Calculated properties

Crystal, Space group, Case, Theory, Remark, Result
"fluorinated rutile SnO2(110), with 9.3 F per nm²", -, "reaction Sn* + F* + HCl(g) → SnCl* + HF(g) at a top Sn atom (originally bonded to 5 O and 1 F), 1.29 nm² cell", HSE06-D3(BJ)//r²SCAN+rVV10, not checked against measurements; sensitive to the slab's thickness, reaction energy for uptake of the ligand -0.38 eV
gas-phase ion-pair formation e⁻ + F2 → F⁺ + F⁻ + e⁻, -, parent molecule: fluorine, ωB97M-V//ωB97X-D3(BJ), not checked against measurements, thermodynamic threshold energy at 0 K 15.64 eV
the gas-phase dissociation SiHBr2 → SiHBr + Br, -, -, B2GP-PLYP-D3(BJ)//ωB97X-D3(BJ), not checked against measurements, bond dissociation energy D_0 2.68 eV
hexagonal La2O3(0001) hydroxylated to 10.0 OH/nm², -, "reaction O-H* + MoO2Cl2 → O-MoO2Cl* + HCl (first ligand exchange), surface cell area 1.20 nm²", ωB97M-V//r²SCAN+rVV10, r2SCAN+rVV10 missed its lab check on barriers; a higher saddle may lie on the way; a lower path may exist; the saddle covers only a later part of the step; the saddle may be that of another motion, "energy barrier measured from the start of the path 1.42 eV; transition state energy with respect to the isolated reactants -1.67 eV; reverse activation barrier with an intermediate as starting state 0.09 eV; maximum uphill energy along the full pathway through desorption, from any state to any later one 1.67 eV"
amorphous InGaZnO4 cooled from the melt at 3 K/ps, -, "O atom (bonded to 1 In, 2 Ga and 1 Zn at 1.87 to 2.24 Å), quenched structure 8, no defects", HSE06 on r²SCAN geometries, such values missed their lab check; a learned potential made the glass, ¹⁷O C_Q -2.15 MHz
SiC, P63mc, "(0001) stacking fault (4,3), polytype 6H (Ramsdell), Zhdanov stacking sequence running towards the Si face", r²SCAN, -, "expansion normal to the fault plane -0.003 Å; fault-induced potential step ΔV (electron potential energy), crossing towards the cation face -0.046 eV"
otherwise hydrogen-terminated Si(001) 2x1 surface, -, "reaction CH3* + H* → CH4(g) (recombinative desorption) at the two atoms of one dimer (Si-CH3 and Ge-H), surface cell area 2.36 nm²", RPBE//r²SCAN+rVV10, not checked against measurements; other bonds change too; the surface rearranged as it relaxed, "ΔE_rxn (separated products) 1.00 eV; reaction energy to the adsorbed products, before desorption 1.09 eV; energy of desorption of the gaseous product -0.10 eV"
cristobalite-like GeSe2, I-42d, "Si_i, using elemental reference phases for the atomic chemical potentials", r²SCAN+rVV10 with HSE06 band edges, a lower state may be missing; not checked against measurements, formation energy with the Fermi level at midgap 2.00 eV; stable charge state q at midgap EF 0.00 e
the gas-phase dissociative electron attachment e⁻ + PH(OH) → PH⁻ + OH, -, -, PBE0-D3(BJ)//ωB97X-D3(BJ), not checked against measurements, thermodynamic threshold energy at 0 K 2.78 eV
a-Si3N4 with 4.3 NH2/nm² and 4.3 NH/nm², -, "bis(cyclopentadienyl)dihydridomolybdenum adsorbed, 1.16 nm² surface unit cell", optB88-vdW//r²SCAN+rVV10, not checked against measurements; one patch of a glass that a learned potential made; the slab has a lower form, "adsorption energy for molecular (undissociated) adsorption, negative if favorable -0.96 eV"
adlayer of Cp on Al-terminated γ-TiAl(110), -, 1.37 nm² surface supercell, RPBE//rev-vdW-DF2, not checked against measurements, "mean formation energy per adsorbate at 0.7 per nm², against CH4(g) and H2(g) 6.55 eV; mean formation energy per adsorbate at 1.5 per nm², against CH4(g) and H2(g) 6.56 eV; mean formation energy per adsorbate at 2.2 per nm², against CH4(g) and H2(g) 6.71 eV; mean formation energy per adsorbate at 2.9 per nm², against CH4(g) and H2(g) 6.79 eV; mean formation energy per adsorbate at 3.7 per nm², against CH4(g) and H2(g) 7.02 eV"
H⁺ release from [Sn(H2O)5]²⁺ yielding [Sn(OH)(H2O)3]⁺ + H2O in water, -, -, LC-ωPBE-D3(BJ)/SMD//B3LYP-D4 with no outer waters and a literature proton hydration energy, the same calculation in ωB97M-V/SMD missed its lab check; the method's mean absolute error on like measurements is 4.1 log units, acid dissociation constant (pKa) at 25 °C -1.0